First-principles data

Task: estimate the r²SCAN result for the (110) surface of AlMnNi2 (Fm-3m).
Answer: work function Φ 4.71 eV